First-principles data

AuCoO2 (space group R-3m), neutral Co vacancy, 28-atom cell | PBEsol+U (remark: doubtful: the run may have ended in a false, metastable or unconverged electronic or spin state) | total magnetic moment per cell 21 Bohr magnetons | largest local magnetic moment (spin contribution) 2.969 Bohr magnetons
wurtzite AlN (space group P63mc), Nb substituting for Al, 1 in 24 | r2SCAN+D3(BJ)-ATM | total magnetic moment per cell 2 Bohr magnetons
rhombohedral Ga6InP3As4 (space group R3m), Fe-for-Ga substitution (site 1 of 6), sublattice concentration 1/18 | GGA-PBEsol (remark: doubtful: it relaxed to a cell whose proportions differ from the given one's by over 8%) | total magnetic moment per cell 3.769 Bohr magnetons | largest local magnetic moment (spin contribution) 2.853 Bohr magnetons
tetragonal magnesium cobalt hydride, neutral H-site vacancy (site 2 of 2), 32-atom host supercell | r²SCAN | total magnetic moment per cell 0.999 Bohr magnetons | largest local magnetic moment (spin contribution) 0.506 Bohr magnetons
trigonal barium vanadium oxide Ba5V5O14 (space group P-3m1), As-for-O substitution (2-fold site), sublattice concentration 1/14 | r2SCAN+D3(BJ)-ATM | total magnetic moment per cell 6 Bohr magnetons | largest local magnetic moment (spin contribution) 1.794 Bohr magnetons
monoclinic Zn3Mg2S4Se (space group Cm), neutral Mg-site vacancy (next to 3 S and 1 Se), 30-atom host supercell | r²SCAN (remark: doubtful: the moment doesn't fit the electron count, so bands are partly filled on this k-mesh) | total magnetic moment per cell 1.667 Bohr magnetons | largest local magnetic moment (spin contribution) 0.438 Bohr magnetons
LiNbO2 (space group P63/mmc), Sn substituting for Nb, 1 in 8 | GGA-PBEsol (remark: doubtful: the moment doesn't fit the electron count, so bands are partly filled on this k-mesh) | total magnetic moment per cell 0.874 Bohr magnetons | largest local magnetic moment (spin contribution) 0.070 Bohr magnetons
monoclinic Ti2ZrN2O3 (space group C2/m), C-for-N substitution (next to 4 Ti), sublattice concentration 1/12 | r²SCAN | total magnetic moment per cell 1 Bohr magnetons | largest local magnetic moment (spin contribution) 0.489 Bohr magnetons
tetragonal TaGdNaKO5 (space group P4/nmm), S-for-O substitution (4-fold site), sublattice concentration 1/20 | GGA-PBEsol | total magnetic moment per cell 28 Bohr magnetons | largest local magnetic moment (spin contribution) 6.869 Bohr magnetons
Co6Ni7Cu (space group P3m1), Ag substituting for Ni (site 6 of 7), 14.3% Ag | v2-sregTM (remark: doubtful) | total magnetic moment per cell 14.23 Bohr magnetons
hexagonal Al3AsSb2 (space group P63mc), neutral Sb interstitial, 48-atom host supercell | HSE (remark: doubtful) | total magnetic moment per cell 0.000 Bohr magnetons | largest local magnetic moment (spin contribution) 0.000 Bohr magnetons
delafossite copper indium oxide (space group R-3m), Ag-for-In substitution, sublattice concentration 1/7 | optB88-vdW | total magnetic moment per cell 1.999 Bohr magnetons | largest local magnetic moment (spin contribution) 0.437 Bohr magnetons
tetragonal magnesium acetylide (space group P42/mnm), Au-for-Mg substitution, 6.25% Au-doped | r²SCAN | total magnetic moment per cell 1 Bohr magnetons | largest local magnetic moment (spin contribution) 0.366 Bohr magnetons
RhPdNiAl (space group F-43m), neutral Pd-on-Al antisite, 32-atom cell | r2SCAN+rVV10 (remark: doubtful) | total magnetic moment per cell 10.59 Bohr magnetons
Cu2CdSiS4 (space group Pmn21), Ta substituting for Cu, 1 in 8 | r²SCAN | total magnetic moment per cell 1.926 Bohr magnetons | largest local magnetic moment (spin contribution) 0.761 Bohr magnetons
rock-salt ZnO (space group Fm-3m), neutral Zn vacancy, 32-atom cell | optB88-vdW | total magnetic moment per cell 1.911 Bohr magnetons | largest local magnetic moment (spin contribution) 0.109 Bohr magnetons
scheelite-type BaWO4 (space group I41/a), Bi substituting for W, 1 in 4 | BEEF-vdW | total magnetic moment per cell 1 Bohr magnetons | largest local magnetic moment (spin contribution) 0.209 Bohr magnetons
monoclinic indium titanium oxide In2Ti2O7 (space group C2/m), P-for-O substitution (2-fold site), sublattice concentration 1/21 | GGA-PBEsol | total magnetic moment per cell 1 Bohr magnetons | largest local magnetic moment (spin contribution) 0.324 Bohr magnetons
MgZn6Se5Te2 (space group R3m), Au substituting for Zn (site 2 of 6), 1 in 18 | PBEsol+D3 (remark: doubtful: the moment doesn't fit the electron count, so bands are partly filled on this k-mesh) | total magnetic moment per cell 0.550 Bohr magnetons | largest local magnetic moment (spin contribution) 0.101 Bohr magnetons
calcium manganese bromide Ca2MnBr6, Te-for-Br substitution (next to 2 Ca and 1 Mn) in a sheet, sublattice concentration 1/18 | r²SCAN | total magnetic moment per cell 14 Bohr magnetons | largest local magnetic moment (spin contribution) 4.622 Bohr magnetons
tetragonal Ga2Mg3Si3N8 (space group P-4), neutral Mg-on-Ga antisite defect (site 2 of 2), 32-atom host supercell | r2SCAN+D3(BJ)-ATM | total magnetic moment per cell 1 Bohr magnetons | largest local magnetic moment (spin contribution) 0.107 Bohr magnetons
orthorhombic gallium aluminum nitride Ga5AlN6 (space group C222), neutral N interstitial, 24-atom host supercell | LDA | total magnetic moment per cell 1 Bohr magnetons | largest local magnetic moment (spin contribution) 0.234 Bohr magnetons
MgVO3 (space group Cmcm), Bi substituting for V, 1 in 8 | HLE16 | total magnetic moment per cell 5.997 Bohr magnetons | largest local magnetic moment (spin contribution) 1.376 Bohr magnetons
ilmenite-type lithium niobate, Hg-for-Li substitution, sublattice concentration 1/8 | LDA+U | total magnetic moment per cell 0.926 Bohr magnetons | largest local magnetic moment (spin contribution) 0.287 Bohr magnetons